Simulation summary

SnMoSSe₃ (Pm) was studied in r2SCAN+rVV10, where its density equals 5.718 g/cc, its ⟨d_NN⟩ equals 2.515 Å, its lattice parameter a equals 5.871 Å, its b-axis length equals 3.556 Å, its c equals 6.734 Å and its lattice angle β of the conventional cell equals 92.14 deg. C4H14Br2CoN2O6 (P21/c) was studied in HISS (remark: doubtful), where its conduction-band effective mass equals 8.29 m0.